Simulation summary

HISS+SOC predicts that the (100) surface of IrAsTe (P21/c) (12.4 Å film) has an E_vac − E_VBM of 5.3 eV.
HSE06 predicts that a neutral gold antisite on the iron site (Au_Fe) in Sc2FeAu (P4/mmm) (32-atom supercell) has a density of states within about 0.4 eV of the Fermi energy of 0.387 states/eV per atom.
HSE06 gives tin substituting for bismuth (Sn_Bi) in double perovskite Bi2MnNiO6 (P21/c) (1-in-8 replacement) a calculated largest energy gap near the Fermi level of 2.008 eV, a calculated gap between the highest occupied and lowest unoccupied levels of 2.008 eV, a total spin moment per cell of 21 μ_B and a maximum local spin moment of 3.494 μ_B.
SevenNet-l3i5 (machine-learned potential) gives aluminum substituting for zinc (Al_Zn) in Cu2ZnSnO4 (C2/m) (1-in-4 replacement) a substitutional energy of -3.3 eV.